Crystal; System; Theory; Remark; Solute-to-nearest-Mo distance for the Zr solute [Å]; Solute-to-nearest-C distance for the Zr solute [Å]; Solute-to-nearest-Si distance for the Zr solute [Å]; Bader charge on the Zr solute atom [e]; Local magnetic moment of the Zr solute from Hirshfeld analysis [μB]; Zirconium solute atomic volume from Voronoi analysis [Å³]
Zr at the coincidence interface of Mo(110) with Si-terminated 3C-SiC(111); most stable site, one solute atom per 0.84 nm², matched at 6:5 surface cells, rotated by 19.5°, SiC strained by 2.3% and 0.2%; DFT (r2SCAN); an idealized interface, with no sites tried inside the SiC; 2.54; 2.57; 2.71; 1.41; 0.00; 18.5